DFT results

## cubic FeF3 [#221], biaxial ε_∥ = -0.8%, (001) plane
GGA-PBEsol results
density: 3.301 g/cm³
mean distance to the nearest neighbour: 1.920 Å
shortest distance from Fe to its first shell of neighbours: 1.915 Å
longest distance from Fe to its first shell of neighbours: 1.935 Å
strain normal to the (001) plane: 0.220 %
experiment: unstrained FeF3 (hexagonal): density 3.52 g/cm³

## hexagonal Ga2AlN3 [#186]
GGA-PBEsol results
shear modulus (Hill average): 110.4 GPa
Young's modulus (Hill average): 278.2 GPa
elastic constant C11: 355.4 GPa
elastic constant C12: 131.0 GPa
elastic constant C13: 96.34 GPa

## monoclinic Sn5SeTe4 [#12]
revPBE results
volume: 32.9 Å³/atom

## trigonal La2YAl3O9 [#164], ε_[11-20] = +1.6%, uniaxial
r²SCAN+D3(BJ)-ATM results
hole mass (harmonic mean over directions): 0.874 m_e
energy relative to the unstrained cell: 3.062 meV/atom
uniaxial stress, positive in tension: 5.780 GPa